Computed values

According to HSE06 on r2SCAN+rVV10 geometries, a substrate-free Hf0.5Zr0.5O2 film 6 cation layers thick, cut parallel to the (110) plane of the tetragonal P42/nmc crystal (3.6 x 3.6 x 5.2 Å reference cell for hkl, interleaved Hf and Zr planes, top and bottom surfaces each with 2 HF adsorbed per 26 Å² cell) (remark: this method missed its lab check; it may have no barrier to the lower form; sensitive to the arrangement of H; only metastable; the k-mesh can miss a band edge) has an ionisation energy (from the bulk band edge, mean of both faces) of 8.29 eV.

At the DFT (LDA) level, Ti- and O-deficient BaTiO3 perovskite (1 V_Ti and 2 V_O in 8 formula units) (energetically preferred among the configurations studied, no residual stress, space group No. 8 (Cm), a ≤ b ≤ c (pseudocubic), monodomain at 0 K with strain held fixed) (remark: the same calculation in r2SCAN+rVV10 missed its lab check; the cell is polar, so this may be a frozen ferroelectric's response) shows a lowest principal static permittivity of 66.6, a middle principal static permittivity of 90.2 and a highest principal static permittivity of 123.

According to HSE06 (partly with r2SCAN force constants) + T-matrix and Boltzmann transport, the Ni interstitial (Ni_i) in 4H-carborundum (P6_3mc) (4H phase, neutral defects at a density of 1×10^20 cm^-3, orientationally averaged) (remark: the same calculation in r2SCAN missed its lab check; from a small supercell, whose images affect the defect strongly) has a lattice thermal conductivity at 300 K (free paths limited by boundaries to 20 nm) of 27.3 W/(m K), a lattice thermal conductivity at 300 K (free paths limited by boundaries to 100 nm) of 61.5 W/(m K) and a lattice thermal conductivity at 300 K (free paths limited by boundaries to 1000 nm) of 106 W/(m K).

According to DFT-PBEsol, the band of the bend of OH bonded to two Al (the 2nd highest in wavenumber of 4 such; 2 modes per cell) at the reacting site before the step O-H* + O-MoF5* → (O)2MoF4* + HF (earlier: MoF6 binds at O-H and loses F as HF) on (0001)-oriented α-Al2O3 with a hydroxylated surface (15.3 bridging OH sites/nm²) (cell area 1.4 nm²) (remark: not checked against measurements; rough, from few k-points) has an infrared intensity (per cell, summed over both in-plane directions) of 530 km/mol.

At the HISS level, Sn on Si's site next to a vacancy of O in α-quartz SiO2 (P3221) (net spin 1 μB at charge +1 and 0 μB at charge 0) (remark: one charge is never the lowest (negative U); one vibration describes it poorly; such values missed their lab check) shows a Huang Rhys factor (charge +1, from the geometry of charge 0) of 39, an effective phonon energy (charge +1, along the +1/0 configuration coordinate) of 55 meV, a Huang Rhys factor (charge 0, from the geometry of charge +1) of 60, an effective phonon energy (charge 0, along the +1/0 configuration coordinate) of 40 meV and an emission width at 0 K (electron capture at charge +1) of 0.48 eV.

According to TASK, an O vacancy near the interface of Hf0.5Zr0.5O2/SiO2 on Si(001) (0.8 Å into the amorphous SiO2 from interface 3, the second interface of SiO2 with Hf0.5Zr0.5O2, at a site bonded to 1 Hf + 1 Si + 1 Zr) (remark: one site in one model; shallow levels aren't counted; the defect moves or rebonds away from this site) has a stable charge across the gap of Si of 0.00 e.

According to DFT (r2SCAN), the B-Ti pair (B_Si–Ti_Si) in beta-trisilicon tetranitride (P6_3/m) (charge -1, Cs symmetry, local vibrational mode: the 3rd highest of 3, mostly of atoms other than the defect's B, in a phonon gap) (remark: may lie within the host's longitudinal optical band) has a share of the mode's kinetic energy (on a nearby Si, the lower in share of 2 such) of 0.03.

At the HSE06 on r2SCAN geometries level, an O atom (bonded to 1 In and 3 Zn; 2.80 Å from the defect) at interstitial H (charge -1; as H on metal; nearest metals Zn at 1.7 Å, In at 2.3 Å, In at 2.4 Å, In at 2.5 Å and In at 3.0 Å) in amorphous mixed oxide of indium, gallium and zinc in the atomic proportions 4:1:1 (remark: such values missed their lab check; a learned potential made the glass; usually not the lowest form at this charge; includes a lasting rearrangement of the glass; the sign means little, as η is near 1) shows a quadrupole coupling C_Q of ¹⁷O of -1.00 MHz.

At the DFT (r2SCAN) level, Sb substituting for Si at the (113) twin boundary in C54 TiSi2 (substituting for Si 1.8 Å from the boundary plane, one solute atom per 0.72 nm², with a the shortest axis and c the longest) (remark: not checked against measurements) shows a segregation energy from a substitutional site in bulk TiSi2 (negative if bound) of -0.41 eV.

At the CCSD(T)//ωB97X-D3(BJ) level, the gas-phase dissociation SiH3(NMe2) → SiH2(NMe2) + H (remark: not checked against measurements) shows a bond dissociation energy at 0 K of 3.78 eV.

According to r2SCAN+rVV10, a C atom (bonded to 3 H and S) of gaseous methanethiol (MeSH) (isolated molecule) has a bond length C-H of 1.09 Å and a bond length C-S of 1.81 Å.

According to ωB97M-V/SMD//B3LYP-D4, the aqueous cleavage of the Si-O bond of Si(OSiH3)2(OH)-OSiH3 (a cluster model of SiO2) by water (helped by F⁻) (3 further explicit waters, etchant at 1 mol/L, associative path) (remark: this method missed its lab check) has an electronic energy of the third intermediate relative to the separated reactants (adduct) of -21.2 kJ/mol, an electronic energy of the fourth transition state relative to the separated reactants (Si-O breaks) of -17.9 kJ/mol and an electronic energy of the product complex relative to the separated reactants of -51.8 kJ/mol.